Within optB88-vdW//r2SCAN+rVV10, the reaction Si-H* + HfCpCl3 → Si-HfCl3* + CpH (HfCpCl3 = trichloro(cyclopentadienyl)hafnium) on Si(100)-(2×1), with one H on each dimer atom (1.18 nm² cell) (remark: r2SCAN+rVV10 missed its lab check on barriers; the saddle may be that of another motion) is found to have a ΔE‡ (from the adsorbed state) of 1.93 eV and a transition-state level, with the zero of energy at the separated reactants of 1.30 eV.
The reaction Ge-H* + SiH3Cl → Ge-SiH3* + HCl on Ge(100)-(2×1):H with one H per dimer atom (1.28 nm² supercell) was studied in HSE06-D3(BJ)//r2SCAN+rVV10 (remark: r2SCAN+rVV10 missed its lab check on barriers), where its ΔE‡ (from the adsorbed state) equals 1.72 eV and its transition-state level, with the zero of energy at the separated reactants equals 1.32 eV.
Within r2SCAN+rVV10, the reaction O-HfCl3* + H2O → O-HfCl2(OH)* + HCl (co-reactant's ligand exchange; following O-H* + HfCl4 → O-HfCl3* + HCl; the grafted Hf is bonded to one O and two OH of the surface) on hydroxyl-terminated α-Al₂O₃(0001), 15.3 bridging OH per nm² (1.37 nm² surface cell) (remark: this method missed its lab check on barriers) is found to have a transition-state energy relative to the adsorbed state of 0.74 eV, a ΔE‡ measured from the infinitely separated reactants of -0.03 eV, a reverse reaction barrier relative to the adsorbed product state of 0.14 eV and an energetic span δE, max(Ej − Ei) with state j after state i, desorption included of 1.17 eV.
Within r2SCAN+rVV10, the reaction Ge2H6(g) → GeH3* + GeH3* (dissociative adsorption) at the two atoms of one dimer (bare Si and bare Si) on otherwise H-covered Si(001)-2×1, with one Sb atom just under the site (2.36 nm² cell) (remark: this method missed its lab check on barriers) is found to have a transition-state energy relative to the adsorbed state of 0.62 eV, a ΔE‡ measured from the infinitely separated reactants of 0.21 eV, a reverse barrier height Eb,rev of 1.91 eV and a max(Ej − Ei) over all states i and later states j of the reaction path of 0.62 eV.
Within r2SCAN+rVV10, the reaction O-SiH(NMe2)2* → O-SiH(NMeCH2)* + HNMe2 (hydrogen transfer between ligands; following O-H* + SiH(NMe2)3 → O-SiH(NMe2)2* + HNMe2; the grafted Si is bonded to one O of the surface) on α-cristobalite SiO2(101) with 4.9 single silanols per nm² (1.63 nm² cell) (remark: not checked against measurements; a lower path may exist) is found to have an energy barrier of 2.59 eV.
The reaction SiH4(g) + H* → SiH3* + H2(g) (exchange with a surface group; the molecule's Si atom gives one of its own H atoms to the leaving group, and takes the surface's) at a surface C atom at a step's edge on stepped H-terminated 4H-SiC(0001) surface with bilayer-high steps (2.62 nm² surface cell) was studied in ωB97M-V//r2SCAN+rVV10 with a CCSD(T) cluster correction (remark: not checked against measurements; a higher saddle may lie on the way; the saddle covers only a later part of the step), where its transition-state energy relative to the adsorbed state equals 3.42 eV, its ΔE‡ measured from the infinitely separated reactants equals 3.17 eV, its reverse reaction barrier relative to the adsorbed product state equals 2.87 eV and its energetic span δE, max(Ej − Ei) with state j after state i, desorption included equals 3.42 eV.
The etch step *WCl3 + *Cl → WCl4(g) (the W is an adatom, and takes Cl from the terrace) on W(110) with 3.5 Cl per nm² on its terrace (1.13 nm² cell) was studied in RPBE//r2SCAN+rVV10 (remark: not checked against measurements; a higher saddle may lie on the way), where its reaction barrier equals 0.67 eV.
Within ωB97M-V//r2SCAN+rVV10, the reaction ZrCl4 → ZrCl3* + Cl* (dissociative adsorption) on adsorbate-free monoclinic HfO₂(-111) (1.31 nm² surface cell) (remark: r2SCAN+rVV10 missed its lab check on barriers) is found to have a transition-state energy relative to the adsorbed state of 0.47 eV, a ΔE‡ measured from the infinitely separated reactants of -3.22 eV and a reverse barrier height Eb,rev of 0.19 eV.
Within HSE06-D3(BJ)//r2SCAN+rVV10 with a ωB97M-V cluster correction, the etch step (*N)2(*NH)SiF + H2S(g) → (*N)2SiF(SH)···*NH2 (H2S adding across the Si-N back bond (to *NH)) on NH₂/NH-terminated β-Si₃N₄(0001) (6.0 NH₂/nm², 6.0 NH/nm²) (1.50 nm² surface cell) (remark: r2SCAN+rVV10 missed its lab check on barriers) is found to have an intrinsic activation barrier (referenced to the adsorbed reactants) of 1.42 eV, a transition-state energy minus the sum of the isolated reactant energies of 1.11 eV, a reverse barrier from an intermediate of 0.82 eV and an overall forward barrier (maximum energy rise between any two states in reaction order) of 1.42 eV.
The reaction Ge (second layer) + Si (top layer) → Ge (top layer) + Si (second layer) (direct exchange between the top two layers; the two bonded atoms swap places directly, with no adatom or vacancy to help) on biaxially strained (−3.0%) clean Si(001)-(2×1) (2.22 nm² surface cell) was studied in rev-vdW-DF2//r2SCAN+rVV10 (remark: not checked against measurements; a bare dimer is flat rather than buckled in some state), where its energy barrier equals 1.11 eV, its reverse barrier height Eb,rev equals 1.52 eV and its max(Ej − Ei) over all states i and later states j of the reaction path equals 1.11 eV.
The reaction Mg(C5H5)2(g) + H* → MgC5H5* + C5H6(g) (exchange with a surface group; the molecule's C atom bonds to the surface group's H atom, and the rest of the molecule stays on the surface) at a surface N adatom on Al₀.₂₅Ga₀.₇₅N (0001) growth surface, 2×2, with N adatoms and H surface coverage (1.04 nm² surface cell) was studied in RPBE//r2SCAN+rVV10 (remark: not checked against measurements; a higher saddle may lie on the way; one random arrangement of the alloy; the saddle covers only a later part of the step), where its reaction barrier referenced to the starting point of the path equals 1.17 eV, its ΔE‡ measured from the infinitely separated reactants equals 2.05 eV, its reverse reaction barrier relative to the adsorbed product state equals 0.85 eV and its energetic span δE, max(Ej − Ei) with state j after state i, desorption included equals 2.05 eV.
The etch step *TiCl2 + *Cl → TiCl3(g) (the Ti is an adatom, and takes Cl from the terrace) on Cl-covered Ti(0001) (5.1 Cl atoms per nm² on the terrace) (1.19 nm² surface cell) was studied in r2SCAN+rVV10 (remark: not checked against measurements; a higher saddle may lie on the way; r2SCAN+rVV10's magnetism here may be an artefact), where its reaction barrier equals 0.24 eV.
Within rev-vdW-DF2//r2SCAN+rVV10, the reaction C5HF6O2* + H2O → Hhfac + OH* at a full inhibitor layer of hexafluoroacetylacetone (enol) (bound by Hhfac → C5HO2F6* + ½ H2; 2.7 per nm²) on bare Cu(111) slab (1.48 nm² supercell) (remark: r2SCAN+rVV10 missed its lab check on layers' densities and losses; includes a rearrangement of the surface) is found to have a ΔE‡ (from the adsorbed state) of 0.98 eV.
Within optB88-vdW//r2SCAN+rVV10, the reaction Ru(tmm)(CO)3 → C7H5O3Ru* + H* (by C-H scission; Ru(tmm)(CO)3 = tricarbonyl(trimethylenemethane)ruthenium) on bare Co(0001) slab (0.84 nm² supercell) (remark: r2SCAN+rVV10 missed its lab check on barriers; the adsorbed molecule has a nearly broken bond) is found to have a ΔE‡ (from the adsorbed state) of 0.58 eV.
Within rev-vdW-DF2//r2SCAN+rVV10, the reaction OH* → O* + H* (ligand's decomposition on a metal; following H2O → OH* + H) on uncovered Mo(110) surface (1.12 nm² surface cell) is found to have an energy barrier of 0.65 eV and a reverse barrier height Eb,rev of 1.72 eV.
Within HSE06-D3(BJ)//r2SCAN+rVV10, the reaction Hf(OiPr)4 → Hf(OiPr)3* + OiPr* (Hf(OiPr)4 = tetraisopropoxohafnium) on amorphous MoO₃, OH coverage 4.1 nm⁻² (native MoOx model) (1.46 nm² supercell) (remark: r2SCAN+rVV10 missed its lab check on barriers; from a constrained structure, not a true saddle; includes a rearrangement of the surface; one patch of a glass that a learned potential made) is found to have a ΔE‡ (from the adsorbed state) of 0.49 eV.